First-principles data

- CoPt2Ni3 [Cm], (010) surface, 3.9 Å film: HISS (remark: doubtful: it includes the strain energy of another functional's geometry) surface energy 1.87 J/m²
- NbNi4Al5 [P4/mmm]: optB86b-vdW density of states within about 0.2 eV of the Fermi level 0.386 states/eV per atom
- Pt3Cu [P4/mmm], (110) surface, 5.8 Å film: GGA-PBEsol density of states within about 0.2 eV of the Fermi level 1.421 states/eV per atom
- MnV2S6 [C2/m]: PET-OMat-S (machine-learned potential) (remark: doubtful: it includes the strain energy of another functional's geometry) energy of formation -0.74 eV per atom
- (110) TaRuCoZn surface [F-43m], film 16.9 angstroms in thickness: TASK work function 4.31 eV
- Cu2Al, slab model of the (10-10) surface, ~11 Å slab cut parallel to the {211} planes of the cubic parent structure: HSE work function 4.46 eV
- (001) Ba8AuIn2 surface [C2/m], film 7.6 angstroms in thickness: r²SCAN mean distance to the nearest neighbour 3.352 Å, distance between the film's outermost nuclei 6.065 Å, shortest distance between two atoms 3.095 Å
- ordered GaSe0.5S0.5 [R3m], nanosheet, 3-layer: r²SCAN+D3(BJ) mean distance to the nearest neighbour 2.393 Å, height between the outermost atoms 20.46 Å, mean spacing of the layers 7.897 Å
- (001) ScGe surface [Pnma], film 10.8 angstroms in thickness: WC density of states within about 0.2 eV of the Fermi level 0.773 states/eV per atom
- In3AlAs2Sb2 [P3m1]: r²SCAN energy of formation -0.29 eV per atom
- FePtPdCu [I-4m2], Pb replacing Pd, 1/8 substitution: r²SCAN+rVV10 (remark: doubtful: it includes the strain energy of another functional's geometry) substitution energy 1.80 eV
- Pt7Ni2 [P-31m], Co replacing Ni, 1/6 substitution: GGA-PBEsol density of states within about 0.4 eV of the Fermi level 1.400 states/eV per atom, spin polarisation near the Fermi level -30.44 %, net spin moment of the cell 10.85 μB, largest spin moment on one atom 2.131 μB